Ca<sub>5</sub>MnP<sub>4</sub> (Cm), neutral vacant Ca site (Va<sub>Ca</sub>) (site 5 of 5), 30-atom simulation cell by r²SCAN (remark: not the ground state) -> computed maximum bandgap in the neighbourhood of the Fermi energy 0.507 eV, computed electronic gap between occupied and empty levels 0.000 eV
B<sub>2</sub>O<sub>3</sub>-II, H-for-O substitution (H<sub>O</sub>) (3-fold site), sublattice concentration 1/18 by DD-r2SCANH (remark: doubtful) -> computed maximum bandgap in the neighbourhood of the Fermi energy 4.433 eV; vs lab value: undoped B2O3 (phase not stated): band gap = 9.0 eV